r2SCAN+rVV10 run on near-interface Ge dangling bond backed by three Ge, GeO2 on Ge(001), 1.5 Å into the Ge from interface 2, total charge 0, reaction: Ge• + HF → Ge-F + H (remark: one path at one site in one model; the released atom ends up bonded, not free; more than one step, with one saddle converged; not checked against measurements) finished: reverse activation energy = 0.58 eV
HSE06-D3(BJ)//r2SCAN+rVV10 with a CCSD(T) cluster correction run on β-Si3N4(0001) with F and NH coverages of 6.0 and 6.0 nm⁻², etch step (*N)2SiF2 + HF(g) → (*N)SiF3 + *NH (HF breaking the Si-N back bond; once the site has reacted with 1 HF; the site also has a dative bond to *NH2), cell area 1.50 nm² (remark: r2SCAN+rVV10 missed its lab check on barriers; other bonds change too) finished: reverse activation energy = 2.43 eV
r²SCAN run on near-interface oxygen vacancy in a-HfO2/a-In3GaZn2O8, 0.8 Å into the amorphous HfO2 from interface 1, total charge +2, reaction: H in the O vacancy + H on a nearby anion → the vacancy + H2 (remark: one path at one site in one model; not checked against measurements) finished: reverse activation energy = 1.11 eV
ωB97M-V//r2SCAN+rVV10 run on hydrogen-terminated AlN(0001) surface, reaction GaCl3(g) + H* → GaCl2* + HCl(g) (exchange with a surface group; the molecule's Cl atom bonds to the surface group's H atom, and the rest of the molecule stays on the surface) at a surface Al atom, 0.75 ML H coverage, 1.00 nm² surface cell (remark: not checked against measurements; other bonds change too) finished: energy barrier of the reverse surface reaction, from adsorbed products = 1.55 eV